formula	case	theory	remark	result
CsCl-type NiAl(110) / C (12.1 atoms/nm²) / CsCl-type NiAl(110) stack	listed in order from bottom to top, close-packed rows aligned in plane	r2SCAN	an idealized interface	mean Bader charge of the interlayer's C atoms -0.92 e; shortest C-Al distance 1.95 Å; shortest C-Ni distance 1.89 Å
metal-to-metal interface of fcc Rh(001) with an interfacial C dose of 6.9 × 10¹⁴ at/cm²	listed in order from bottom to top, close-packed rows aligned in plane	r2SCAN	an idealized interface	mean Bader charge of the interlayer's C atoms -0.58 e; shortest C-Rh distance 1.95 Å
7 C atoms per nm² between two hcp Ru(0001) crystals	listed in order from bottom to top, close-packed rows aligned in plane	r2SCAN	an idealized interface	mean Bader charge of the interlayer's C atoms -0.87 e; shortest C-Ru distance 2.00 Å
the CsCl-type RuAl(110) / 3.2 C atoms per nm² / CsCl-type RuAl(110) junction	listed from the bottom up, close-packed rows parallel	r2SCAN	an idealized interface; a lower structure may exist	mean Bader charge of the interlayer's C atoms -1.59 e; shortest C-Al distance 1.94 Å; shortest C-Ru distance 2.00 Å
bcc W(110)/C/bcc W(110) junction with 7 C atoms per nm²	listed in order from bottom to top, close-packed rows aligned in plane	r2SCAN	an idealized interface	mean Bader charge of the interlayer's C atoms -1.66 e; shortest C-W distance 2.05 Å